First-principles data

DFT-r2SCAN predicts that Hf4Zr2N5 (space group C2/m) has a density of 11.41 g/cm³, an energy above competing phases of 45 meV/atom, a cohesive energy of 7.32 eV/atom and a states at Fermi level of 0.38 per eV per atom.
r²SCAN+U+rVV10 gives Li4Ni3Ti5O16 (space group P1) a density of 4.08 g/cm³ and an energy above competing phases of 37 meV/atom.
DFT-r2SCAN gives AuInO2 (space group P6_3/mmc) a density of 9.68 g/cm³ and a cohesive energy of 4.05 eV/atom.
DFT-r2SCAN predicts that Hf16C5N3 (space group R-3m) has a density of 12.77 g/cm³, an energy above competing phases of 53 meV/atom, a cohesive energy of 7.38 eV/atom and a states at Fermi level of 0.46 per eV per atom.
DFT-r2SCAN gives Nb20Si12C (space group P-31m) (NSP calculation) a density of 7.04 g/cm³, a cohesive energy of 6.52 eV/atom and a states at Fermi level of 0.422 per eV per atom.
DFT-r2SCAN predicts that CaLa2SnO6 (space group R3) has a density of 5.81 g/cm³, an energy above competing phases of 98 meV/atom and a cohesive energy of 6.05 eV/atom.
r²SCAN+rVV10 predicts that stannite Cu2CdSnTe4 has a density of 6.06 g/cm³, an energy above competing phases of 13 meV/atom and a cohesive energy of 3.11 eV/atom. In experiments on it, the density is 6.127 g/cm³ (stannite, 300 K, X-ray).
DFT-r2SCAN predicts that Ca6MnO7(OH) (space group I4mm) has a density of 3.36 g/cm³ and a cohesive energy of 5.40 eV/atom.
r²SCAN+rVV10 gives Na2AgGdBr6 (space group P2_1/c) a density of 4.64 g/cm³, an energy above competing phases of 25 meV/atom and a cohesive energy of 3.48 eV/atom.
r²SCAN+rVV10 predicts that Ge2Se3 (space group P2_1/c) has a density of 4.58 g/cm³ and a cohesive energy of 3.48 eV/atom.
r²SCAN+U gives Ga7Ti8SbF48 (space group P-1) a density of 3.86 g/cm³ and an energy above competing phases of 19 meV/atom.
DFT-r2SCAN gives YP3O9 (yttrium metaphosphate) (space group Cc) a density of 2.82 g/cm³, an energy above competing phases of 12 meV/atom and a cohesive energy of 5.79 eV/atom.
HSEsol gives Be8Si8Sb15N (space group C2) a density of 4.94 g/cm³ and an energy above competing phases of 135 meV/atom.
r²SCAN+rVV10 gives VTe2 (vanadium ditelluride) (space group P-3m1) a density of 6.57 g/cm³, an energy above competing phases of 105 meV/atom, a cohesive energy of 3.73 eV/atom and a states at Fermi level of 0.57 per eV per atom.
r²SCAN+U predicts that 9R-barium manganite (space group R-3m) has a density of 6.15 g/cm³ and an energy above competing phases of -27 meV/atom. As measured, BaMnO3 (β, hexagonal, P63/mmc) has a density of 6.07 g/cm³ (pycnometry).
DFT-r2SCAN gives Y4P3S (space group I4/mmm) a density of 4.45 g/cm³, an energy above competing phases of -1 meV/atom, a cohesive energy of 5.75 eV/atom and a states at Fermi level of 0.20 per eV per atom.
DFT-r2SCAN gives YMg3V4O12 (space group R3) (NSP calculation) a density of 4.72 g/cm³, a cohesive energy of 5.92 eV/atom and a states at Fermi level of 0.393 per eV per atom.
DFT-r2SCAN predicts that Hf4N (space group Pm-3m) (no spin) has a density of 13.32 g/cm³, a cohesive energy of 6.81 eV/atom and a states at Fermi level of 0.858 per eV per atom.
r²SCAN+rVV10 gives NaGaBr4 (space group Pnma) a density of 3.69 g/cm³, an energy above competing phases of -40 meV/atom and a cohesive energy of 2.93 eV/atom.
DFT-r2SCAN gives BaPdP2O7 (space group P-1) a density of 4.34 g/cm³, an energy above competing phases of 105 meV/atom and a cohesive energy of 5.25 eV/atom.
DFT-r2SCAN predicts that ScMoN (space group P4/nmm) has a density of 6.52 g/cm³, a cohesive energy of 6.12 eV/atom and a states at Fermi level of 0.299 per eV per atom.
DFT-r2SCAN gives GdBN2 (space group R-3c) a density of 7.09 g/cm³, an energy above competing phases of -9 meV/atom and a cohesive energy of 6.54 eV/atom. In the lab, it shows a density of 7.06 g/cm³ (rhombohedral, X-ray density, X-ray diffraction).
DFT-r2SCAN predicts that orthorhombic perovskite lanthanum scandate has a density of 5.78 g/cm³, an energy above competing phases of -63 meV/atom and a cohesive energy of 7.13 eV/atom. Measurements on it find a density of 5.786 g/cm³ (perovskite, from unit-cell volume).
DFT-r2SCAN gives Sb(PO4)(OH) (space group P-1) a density of 3.91 g/cm³, an energy above competing phases of 50 meV/atom and a cohesive energy of 4.56 eV/atom.